Task: estimate the DFT-PBEsol result for Y2ZrO5 (space group Cmcm).
Answer: bulk modulus 158 GPa

Task: estimate the DFT-PBEsol result for Y$_{2}$ZrO$_{3}$ (space group I4/mmm).
Answer: bulk modulus 167 GPa

Q: What does DFT-r2SCAN give for MoInOCl4 (space group C2)?
A: The maximum site-projected spin moment is 0.455 μB.

Task: estimate the rMGGAC result for VGe (space group P2$_{1}$3) (remark: doubtful: the run may have ended in a false, metastable or unconverged electronic or spin state).
Answer: density of states within about 0.4 eV of the Fermi energy 0.545 states/eV per atom